tetragonal Ga4NiCu9Li2S16 in I-42m, tetragonal | r2SCAN meta-GGA | density 4.10 g cm⁻³ | energy above the lowest-energy combination of other phases 46 meV atom⁻¹ | cohesive energy per atom 3.77 eV/atom | electronic DOS g(EF) 0.71 per eV per atom
paracostibite (cobalt antimony sulfide) | r2SCAN meta-GGA | density 7.01 g cm⁻³ | energy above the lowest-energy combination of other phases -7 meV atom⁻¹ | cohesive energy per atom 3.78 eV/atom [experiment: density = 7.1 g/cm³ (paracostibite, X-ray density from cell)]
orthorhombic GaZnPS in Pmm2, orthorhombic | r2SCAN meta-GGA | density 4.10 g cm⁻³ | energy above the lowest-energy combination of other phases 87 meV atom⁻¹ | cohesive energy per atom 3.33 eV/atom
tetragonal GaCd2CuSe4 in I-42m, tetragonal | r2SCAN meta-GGA | density 5.56 g cm⁻³ | energy above the lowest-energy combination of other phases 22 meV atom⁻¹ | cohesive energy per atom 3.02 eV/atom
orthorhombic AlPtDy in Pnma, orthorhombic | r2SCAN meta-GGA | density 10.95 g cm⁻³ | energy above the lowest-energy combination of other phases -71 meV atom⁻¹ | electronic DOS g(EF) 0.44 per eV per atom
chalcopyrite cadmium silicon arsenide in I-42d, tetragonal | r2SCAN meta-GGA | density 5.04 g cm⁻³ | cohesive energy per atom 3.07 eV/atom [experiment: density = 5.12 g/cm³ (chalcopyrite, from lattice constants)]
monoclinic CuAsTeSe in P21/c, monoclinic | r2SCAN meta-GGA | density 5.40 g cm⁻³ | energy above the lowest-energy combination of other phases 7 meV atom⁻¹ | cohesive energy per atom 3.01 eV/atom
monoclinic PtIr2Ni2 in C2/m, monoclinic | r2SCAN meta-GGA | density 17.72 g cm⁻³ | energy above the lowest-energy combination of other phases 68 meV atom⁻¹ | cohesive energy per atom 5.84 eV/atom | electronic DOS g(EF) 0.96 per eV per atom
monoclinic HfZnCs2Te4 in C2/c, monoclinic | r²SCAN+rVV10 | density 5.16 g cm⁻³ | energy above the lowest-energy combination of other phases 62 meV atom⁻¹ | cohesive energy per atom 3.49 eV/atom
monoclinic BO (boron monoxide) in P21/c, monoclinic | r2SCAN meta-GGA | density 2.12 g cm⁻³ | cohesive energy per atom 6.35 eV/atom
KNaSb2Se4 in P2/c | r²SCAN+rVV10 | density 4.41 g cm⁻³ | energy above the lowest-energy combination of other phases 7 meV atom⁻¹ | cohesive energy per atom 3.08 eV/atom
Al2O3 in Pna21 | r2SCAN meta-GGA | density 3.77 g cm⁻³ | energy above the lowest-energy combination of other phases 24 meV atom⁻¹ | cohesive energy per atom 6.43 eV/atom [experiment: density = 3.72 g/cm³ (κ); Al2O3 (phase not stated): cohesive energy = 3076 kJ/mol (298 K, enthalpy of atomisation at 298.15 K)]
hexagonal CsSiAsTe in P63mc, hexagonal | r2SCAN meta-GGA | density 4.48 g cm⁻³ | energy above the lowest-energy combination of other phases 18 meV atom⁻¹ | cohesive energy per atom 3.25 eV/atom
monoclinic W2V2BiTbO12 in P21, monoclinic | r²SCAN+U | density 7.87 g cm⁻³ | energy above the lowest-energy combination of other phases 39 meV atom⁻¹
trigonal Mg12Se2S21 in P3, trigonal | HSE06 hybrid DFT | density 2.75 g cm⁻³ | energy above the lowest-energy combination of other phases 49 meV atom⁻¹
KCo2P2 in I4/mmm | r2SCAN meta-GGA | density 4.15 g cm⁻³ | energy above the lowest-energy combination of other phases -84 meV atom⁻¹ | cohesive energy per atom 4.00 eV/atom | electronic DOS g(EF) 0.34 per eV per atom
rhombohedral ordered Ge0.25Si0.75 in R3m, rhombohedral | r²SCAN+rVV10 | density 3.16 g cm⁻³ | energy above the lowest-energy combination of other phases 8 meV atom⁻¹ | cohesive energy per atom 4.62 eV/atom
trigonal AgMgTmAs2 in P3m1, trigonal | r²SCAN+rVV10 | density 7.05 g cm⁻³ | energy above the lowest-energy combination of other phases 46 meV atom⁻¹
orthorhombic ZrC2N4 in Pbcn, orthorhombic | r²SCAN+rVV10 | density 2.74 g cm⁻³ | energy above the lowest-energy combination of other phases 76 meV atom⁻¹ | cohesive energy per atom 6.40 eV/atom
cubic RhScLiSb in F-43m, cubic | GGA-PBEsol | density 7.15 g cm⁻³ | energy above the lowest-energy combination of other phases -29 meV atom⁻¹
orthorhombic Be4Sr2BaSi4B4O21 in Pmn21, orthorhombic | r2SCAN meta-GGA | density 3.87 g cm⁻³ | cohesive energy per atom 6.45 eV/atom
cubic Ga2Pd in Fm-3m, cubic | DFT-LDA | density 8.20 g cm⁻³ | energy above the lowest-energy combination of other phases 46 meV atom⁻¹ | electronic DOS g(EF) 0.36 per eV per atom
monoclinic CuTa2O6 (copper(II) tantalate) in C2/m, monoclinic | r²SCAN+U | density 8.17 g cm⁻³ | energy above the lowest-energy combination of other phases 111 meV atom⁻¹
rhombohedral Zr3Sc4MnN8 in R-3m, rhombohedral | r2SCAN meta-GGA | density 5.56 g cm⁻³ | energy above the lowest-energy combination of other phases 14 meV atom⁻¹ | cohesive energy per atom 6.59 eV/atom | electronic DOS g(EF) 0.15 per eV per atom
trigonal ZrN (zirconium nitride) in P-3m1, trigonal | r²SCAN+rVV10 | density 7.28 g cm⁻³ | energy above the lowest-energy combination of other phases 46 meV atom⁻¹ | cohesive energy per atom 7.38 eV/atom | electronic DOS g(EF) 0.27 per eV per atom [experiment: ZrN (NaCl type, Fm-3m): cohesive energy = 7.48 eV per atom; ZrN (phase not stated): density = 7.09 g/cm³ (cubic)]
triclinic Zr3La2O9 in P-1, triclinic | r2SCAN meta-GGA | density 6.14 g cm⁻³ | energy above the lowest-energy combination of other phases 29 meV atom⁻¹ | cohesive energy per atom 7.35 eV/atom
tetragonal PtThSi3 in I4mm, tetragonal | r2SCAN meta-GGA | density 9.53 g cm⁻³ | energy above the lowest-energy combination of other phases 70 meV atom⁻¹ | cohesive energy per atom 5.90 eV/atom | electronic DOS g(EF) 0.30 per eV per atom
monoclinic TiGa4O8 in C2/m, monoclinic | r2SCAN meta-GGA | density 5.21 g cm⁻³ | energy above the lowest-energy combination of other phases 5 meV atom⁻¹ | cohesive energy per atom 5.35 eV/atom
trigonal Cs3Ta3O12B2 in P31m, trigonal | r2SCAN meta-GGA | density 6.86 g cm⁻³ | cohesive energy per atom 6.41 eV/atom
orthorhombic CuAlO2 (copper aluminum oxide) in Pna21, orthorhombic | r²SCAN+U | density 4.60 g cm⁻³ | energy above the lowest-energy combination of other phases 151 meV atom⁻¹ [experiment: CuAlO2 (rhombohedral, R-3m): density = 5.104 g/cm³ (X-ray)]
tetragonal MgB2O4 (magnesium metaborate) in I41/acd, tetragonal | r2SCAN meta-GGA | density 1.73 g cm⁻³ | energy above the lowest-energy combination of other phases 150 meV atom⁻¹ | cohesive energy per atom 6.25 eV/atom
orthorhombic ZnCdTeI2 in Imm2, orthorhombic | r2SCAN meta-GGA | density 4.94 g cm⁻³ | energy above the lowest-energy combination of other phases 21 meV atom⁻¹ | cohesive energy per atom 2.11 eV/atom